Relaxed structures from a DFT study of these cases:
- bulk polar (Pca21) HfO2; stress-free
- bulk rock-salt TiC; stress-free
- a shorted capacitor of polar (Pca21) HfO2 (001) between C-ended TiC(111) electrodes; 8 cation planes thick, rock-salt TiC strained to fit the film, single domain

They can include metastable forms, forms that only their symmetry keeps from distorting, and reference structures, such as a clean host or a free molecule. Many lattices were held, and may come from another functional. Learned potentials proposed many of the starting structures, and made any amorphous part.

A periodic stack of film and electrode (40 C, 48 Hf, 96 O and 30 Ti atoms), relaxed in r2SCAN+rVV10 with its third lattice vector free:
214
Lattice="5.2214 0 0 0 15.0354 0 -1.1265 -0.8426 28.6055" pbc="T T T"
Hf 5.027 9.91 0.049
Hf 2.503 12.444 0.133
Hf 2.368 7.401 0.482
O 3.308 0.859 0.632
O 0.704 1.546 0.6
O 3.437 5.742 0.589
O 0.539 6.635 0.62
O 3.422 10.87 0.927
O 0.794 11.484 0.9
O 4.015 3.468 0.971
O 1.332 3.995 0.962
O 4.039 13.53 1.142
O 1.4 13.937 1.129
O 3.976 8.502 1.24
O 1.275 8.993 1.341
Hf 0.154 2.556 2.384
Hf 2.834 4.811 2.364
Hf 2.767 14.912 2.439
Hf 0.158 12.589 2.519
Hf 0.115 7.578 2.57
Hf 2.747 9.926 2.627
O 2.023 6.679 2.742
O 4.534 0.861 3.097
O 1.919 1.616 3.057
O 4.53 5.82 3.106
O 4.531 10.894 3.288
O 1.913 11.624 3.265
O 3.864 3.474 3.62
O 1.249 3.97 3.6
O 3.814 13.563 3.709
O 1.224 13.986 3.708
O 3.827 8.526 3.783
O 1.222 8.901 3.818
Hf 2.426 2.575 4.938
Hf -0.181 4.885 4.948
Hf -0.188 -0.098 4.973
Hf 2.438 12.614 5.044
Hf 2.448 7.606 5.078
Hf -0.174 9.929 5.081
O 3.26 5.826 5.544
O 0.656 6.64 5.498
O 3.272 0.862 5.613
O 0.672 1.621 5.59
O 3.269 10.877 5.7
O 0.68 11.648 5.707
O 3.965 3.506 6.174
O 1.365 3.955 6.175
O 3.986 13.566 6.245
O 1.361 14.002 6.247
O 3.972 8.521 6.281
O 1.366 8.962 6.294
Hf 2.784 -0.092 7.506
Hf 0.167 2.595 7.474
Hf 2.786 4.902 7.478
Hf 0.175 12.62 7.536
Hf 0.179 7.581 7.554
Hf 2.78 9.919 7.567
O 4.589 5.802 8.01
O 1.991 6.677 8.002
O 4.544 0.866 8.147
O 1.925 1.622 8.12
O 4.561 10.883 8.152
O 1.938 11.665 8.185
O 3.865 3.506 8.708
O 1.24 3.963 8.713
O 3.863 8.531 8.773
O 1.263 8.98 8.772
O 3.849 13.568 8.775
O 1.245 14.005 8.778
Hf -0.186 -0.096 10.031
Hf 2.436 2.603 9.988
Hf -0.191 4.914 10.007
Hf -0.162 9.916 10.025
Hf 2.428 12.637 10.042
Hf 2.43 7.575 10.055
O 3.188 5.748 10.403
O 0.571 6.733 10.392
O 3.282 10.906 10.623
O 3.281 0.867 10.696
O 0.684 1.609 10.656
O 0.673 11.674 10.695
O 3.934 3.481 11.231
O 1.355 3.951 11.228
O 3.972 8.563 11.248
O 1.328 9.018 11.247
O 3.975 13.569 11.318
O 1.362 14.015 11.316
Hf 0.156 2.588 12.487
Hf 2.789 4.935 12.477
Hf 0.184 7.561 12.494
Hf 2.77 9.955 12.466
Hf 2.796 -0.083 12.564
O 2.108 6.831 12.612
Hf 0.196 12.64 12.555
O 4.692 5.668 12.65
O 4.549 10.927 13.14
O 4.552 0.856 13.243
O 1.906 1.593 13.249
O 1.966 11.71 13.209
O 1.242 3.942 13.711
O 3.837 8.59 13.694
O 1.307 9.092 13.721
O 3.902 3.463 13.751
O 3.872 13.57 13.886
O 1.263 14.015 13.884
O 0.45 6.906 14.642
O 3.049 5.668 14.806
Hf -0.207 5.005 14.851
Hf 2.374 7.585 14.86
Hf -0.213 9.866 14.929
Hf 2.407 2.683 15.015
Hf -0.199 -0.111 15.115
Hf 2.426 12.64 15.089
O 3.382 10.97 15.662
O 0.726 11.566 15.724
O 3.379 0.971 15.789
O 0.818 1.502 15.926
O 1.263 4.06 16.174
O 3.855 8.535 16.165
O 1.218 9.044 16.241
O 3.875 3.558 16.27
O 1.203 13.911 16.432
O 3.915 13.639 16.5
O -0.544 5.872 16.844
O 1.949 6.875 16.874
Hf 2.824 5.174 17.215
Hf 2.527 0.048 17.401
Hf 0.129 7.638 17.354
Hf 2.7 9.953 17.372
Hf 0.128 2.791 17.52
Hf 0.204 12.29 17.571
C 2.427 12.092 18.09
C 2.184 2.011 18.348
C -0.491 9.873 18.403
C 2.171 3.495 18.515
C 0.8 10.26 18.893
C 3.433 11.982 18.895
C 1.051 1.223 18.978
C 3.432 2.784 18.987
C 3.788 8.871 18.981
C 1.037 4.238 19.053
O 3.473 -0.244 19.226
O 3.458 5.775 19.216
O 0.869 7.328 19.272
O 0.755 13.395 19.28
Ti -0.793 4.292 20.341
Ti 1.749 -0.235 20.432
Ti 4.417 1.281 20.366
Ti 1.757 5.814 20.375
Ti 4.351 7.309 20.37
Ti 1.785 8.813 20.367
Ti 1.693 11.819 20.419
Ti 1.779 2.749 20.451
Ti 4.385 10.312 20.485
Ti 4.366 13.372 20.458
C 0.031 5.783 21.535
C 2.63 7.32 21.549
C 0.019 -0.192 21.607
C 2.661 1.266 21.611
C 0.012 2.778 21.589
C 2.659 4.293 21.566
C 0.038 8.82 21.6
C 2.618 10.321 21.582
C 0.025 11.83 21.613
C 2.616 13.301 21.6
Ti 0.895 4.276 22.822
Ti 3.493 5.793 22.791
Ti 0.895 7.296 22.826
Ti 3.517 -0.184 22.889
Ti 0.908 1.299 22.87
Ti 3.514 2.789 22.855
Ti 3.498 8.802 22.864
Ti 0.902 10.289 22.869
Ti 3.494 11.823 22.876
Ti 0.911 13.349 22.884
C -0.842 1.329 24.145
C 1.76 2.812 24.126
C -0.874 4.26 24.073
C 1.761 5.771 24.086
C -0.855 7.28 24.072
C -0.866 13.357 24.124
C 1.804 -0.19 24.188
C 1.774 8.782 24.217
C -0.876 10.275 24.175
C 1.837 11.82 24.213
Ti 0.076 11.861 25.117
Ti -0.049 5.738 25.181
Ti 2.637 4.297 25.263
Ti 2.714 7.197 25.285
Ti -0.01 8.712 25.318
Ti 0.066 -0.087 25.392
Ti 2.621 1.341 25.412
Ti 0.039 2.787 25.394
Ti 2.638 10.247 25.372
Ti 2.704 13.429 25.389
O 3.521 5.659 26.431
O 3.511 -0.037 26.548
C 0.941 1.361 26.51
O 3.55 8.524 26.542
O 3.474 2.936 26.61
C 0.744 4.305 26.716
C 0.948 6.878 26.665
C 0.682 13.463 26.746
C 0.592 10.537 26.804
C -0.529 12.717 26.988
C 0.987 5.552 27.054
C -0.589 11.338 27.116
O 1.904 13.044 27.314
C 1.062 8.042 27.423
C 0.687 9.29 27.373
O 3.396 10.794 27.384
Hf 3.963 4.096 28.305
Hf 3.839 14.136 28.441
Hf 1.261 1.627 28.541
